Calculated properties

Sc3 Sn1 (No. 194) / r2SCAN / ΔE_f -0.51 eV per atom
In1 Ni1 Pd6 (No. 123) / r2SCAN / ΔE_f -0.21 eV per atom
Ba1 Mg1 Pt2 Sn1 (No. 119) / r2SCAN / ΔE_f -0.85 eV per atom
CaSn3Br8 (R-3m) / r²SCAN+rVV10 / ΔE_f -1.16 eV per atom
Gd1 Mn12 (No. 44) / r2SCAN / ΔE_f -0.01 eV per atom
CsFeCr2O8 (C2/m) / r²SCAN+U / ΔE_f -1.82 eV per atom
In1 O3 Sc1 (No. 194) / r2SCAN / ΔE_f -2.77 eV per atom
Au5 Ca6 P1 (No. 71) / r2SCAN / ΔE_f -0.90 eV per atom
Ge1 K1 Sb1 (No. 160) / r²SCAN+rVV10 / ΔE_f -0.34 eV per atom
Zr4Rh7Ga6 (Im-3m) / r2SCAN / ΔE_f -0.82 eV per atom
Sr6Bi2PS (P21/c) / r²SCAN+rVV10 / ΔE_f -1.34 eV per atom
C₇H₉N (No. 43) / r²SCAN+rVV10 / ΔE_f -0.08 eV per atom